According to r²SCAN, NaLiRhF5 (C2/c, no. 15) has a mean electron effective mass of 3.20 electron masses.